First-principles data

Formula	Symmetry	observed	Functional	Theoretical band gap [eV]
NbHf<sub>2</sub>CN<sub>2</sub>	I4/mmm	-	SCAN	0.0
wurtzite SiC	-	band gap = 3.2 eV (2H)	AK13	3.4